Calculated properties

1. reaction Ru(hfac)2(CO)2* + H* → Ru(hfac)(CO)2* + Hhfac* on Ru(0001), Hhfac: hexafluoroacetylacetone (enol), hfac: hexafluoroacetylacetonate: optB88-vdW//rev-vdW-DF2 (remark: the same calculation in rev-vdW-DF2 missed its lab check; only an estimate, as no saddle converged) activation barrier from the separately adsorbed reactants 1.91 eV
2. surface reaction MoO2(C2H5)Cl(ads) + H(ads) → MoO2Cl(ads) + C2H6(ads) on Mo(110): RPBE//rev-vdW-DF2 (remark: further bonds break past the saddle) activation barrier from the separately adsorbed reactants 0.78 eV
3. reaction of adsorbed RhCl with adsorbed H to give adsorbed Rh and adsorbed HCl on the (111) surface of rhodium: rev-vdW-DF2 (remark: this method missed its lab check; only an estimate, as no saddle converged) activation barrier from the separately adsorbed reactants 1.55 eV
4. reaction of adsorbed TaHI4 with adsorbed H to form adsorbed TaI4 and adsorbed H2 on the Al-terminated (110) facet of Al3Ta: rev-vdW-DF2 (remark: this method missed its lab check) activation barrier from the separately adsorbed reactants 1.13 eV
5. the reaction Ir(CH2CHCH2)(CO)3* + O* → Ir(CO)3* + CH2CH(CH2)O* on Ir(111): optB88-vdW//rev-vdW-DF2 (remark: the same calculation in rev-vdW-DF2 missed its lab check; a bond is so stretched that an adsorbate may be little more than its pieces; a ligand is bound by another atom than usual; the saddle is only one stage's, and another may be higher; the barrier may be far too high, as the path may not begin at the reactant's lowest pose; DFT didn't follow the whole path) activation barrier from the separately adsorbed reactants 2.63 eV